{"formula": "MoHCp(CO)3 adsorbed on Mo(110) precovered with 9.1 CO per nm²", "case": "1.75 nm² cell", "xc": "rev-vdW-DF2", "longest C–O bond in the adsorbed species [Å]": 1.34, "intra-adsorbate Mo–H bond length [Å]": 1.89}
{"formula": "Ir(Me-amd)(CO)2 adsorbed on Ir(111) precovered with 6.2 CH3 per nm²", "case": "1.61 nm² cell, Me-amd: N,N'-dimethylacetamidinate", "xc": "rev-vdW-DF2", "longest C–O bond in the adsorbed species [Å]": 1.19}